First-principles data

[r2SCAN-D4/SMD//B3LYP-D4] the aqueous oxidation of the Ge-Si bond of Ge(SiH3)(OH)2-SiH3 (a cluster model of SiGe) by HO2⁻, no further explicit waters, etchant at 1 mol/L, multistep oxidation (remark: this method missed its lab check; the change with temperature is unreliable; with so few waters the separated reactants lie too high, so the etchant seems too reactive; ωB97M-V's barriers for Ge and SiGe are far above those from measured etch rates): log₁₀(k_TST/s⁻¹) per bond (80 °C, [etchant] = 1 M) = 10.1